DFT results

compound, symmetry, case, method, E_vac − EF [eV]
copper rhodium telluride (CuRhTe₂), P3̄m1, (022̄1)-oriented surface, r2SCAN, 4.88
PtGa, P6/mmm, "(0001) surface, another cut", r2SCAN, 4.60
magnesium lead oxide (Mg₃PbO), Pm3̄m, (210)-oriented surface, r²SCAN+rVV10, 3.40
MgPdSn, Pnma, (111) surface, r2SCAN, 4.06
Sr₃LaCu₂Al₂O₁₀(100) surface, P2₁, -, r2SCAN, 4.71
intermetallic HoPdGa(201) surface, Pnma, -, r2SCAN, 3.65
bismuth ruthenium telluride (BiRuTe), P2₁/c, (100)-oriented surface, r²SCAN+rVV10, 4.48
scandium sulfide (Sc₃S₄), R3̄m, (0001)-oriented surface, r2SCAN, 5.48
tantalum tungsten silicide (Ta₂WSi₆), I4/mmm, (105)-oriented surface, r²SCAN+rVV10, 4.79
tantalum oxide (Ta₈O), I4/mmm, (101)-oriented surface, r2SCAN, 4.61
Sn₂AsTe(101̄7) surface, R3̄m, -, r²SCAN+rVV10, 4.56
zirconium monosilicide(112) surface, I4₁/amd, -, r2SCAN, 4.15